1. amorphous In-Ga-Zn oxide (In:Ga:Zn = 5:1:6), O atom (neighbours Zn at 1.86 Å (which has 3 O), In at 2.07 Å (4 O), In at 2.11 Å (5 O); 2.5 Å from the defect) at an O vacancy holding one H (charge +1; as H on metal; the missing O was bonded to 3 In and 1 Ga; nearest metals Ga at 1.7 Å, In at 2.4 Å, In at 2.4 Å, In at 2.8 Å and Zn at 3.5 Å): DFT-r2SCAN (remark: not checked against measurements; a learned potential made the glass; without the cell's charged background, about 0.2 eV higher per unit of positive charge; with the core hole its sign may differ) O 1s binding energy shift without final-state effects, relative to the O average in the defect-free film 0.10 eV, initial-state chemical shift of the O 1s XPS binding energy from the same atom's defect-free value 0.51 eV